First-principles data

Task: estimate the vdW-DF3-opt2 result for ordered BTe0.75Se0.25S (P1) (remark: doubtful: it includes the strain energy of another functional's geometry).
Answer: energy relative to the composition-weighted average of BSeS and BTeS in their P-1 forms 3.333 meV per atom